[PBEsol+D3(BJ)] monoclinic Na4SnO3 (#9), under biaxial strain of -1.6% in the (100) plane: orientationally averaged effective hole mass (harmonic average) = 2.146 m_0, strain energy = 1.961 meV/atom, half-trace of the in-plane stress tensor (compression negative) = -1.362 GPa
[DFT-PBE] K2NiF4-type Sr2MnO4: orientationally averaged effective hole mass (harmonic average) = 2.051 m_0, largest atomic spin magnetic moment = 2.589 μ_B [lab value: ordered moment = 2.42 μB (K2NiF4 type, for Mn, along c, neutron diffraction)]
[DFT (r2SCAN)] orthorhombic Pb2TiSnO6 (#38): orientationally averaged effective hole mass (harmonic average) = 0.600 m_0
[SCAN] rhombohedral ZnTlGaO4 (#160), under an applied pressure of 1.5 GPa: orientationally averaged effective hole mass (harmonic average) = 0.856 m_0
[DFT-PBEsol] tetragonal Y3Si6N11 (#100), under biaxial strain of -1.5% in the (001) plane: orientationally averaged effective hole mass (harmonic average) = 1.444 m_0, strain energy = 6.416 meV/atom, half-trace of the in-plane stress tensor (compression negative) = -5.680 GPa
[LAK] Sn2HfTiO6 (Amm2), +2.4% uniaxial strain along [001], other dimensions held: orientationally averaged effective hole mass (harmonic average) = 0.549 m_0
[DFT-PBEsol] tetragonal ordered PbZr0.5Hf0.5O3 (#123) (remark: doubtful): orientationally averaged effective hole mass (harmonic average) = 0.463 m_0
[DFT-PBEsol] monoclinic Cs2Y2S3O (#6) (remark: doubtful): orientationally averaged effective hole mass (harmonic average) = 0.649 m_0
[PBE+D3] trigonal ordered Mg0.5Zn0.5O (#156), uniaxial strain ∥ [0001]: -1.5%: orientationally averaged effective hole mass (harmonic average) = 1.077 m_0
[DFT (r2SCAN)] cubic PbSrTi2O6 (#225) (remark: doubtful): orientationally averaged effective hole mass (harmonic average) = 1.389 m_0
[DFT-PBE] MgCdGe2O6 (Pmn21), on the lattice of MgCdSn2O6: orientationally averaged effective hole mass (harmonic average) = 1.816 m_0
[DFT-PBEsol] rhombohedral CuBiSeTe (#160) (remark: doubtful: the gap is so narrow that the bands may be inverted): orientationally averaged effective hole mass (harmonic average) = 0.257 m_0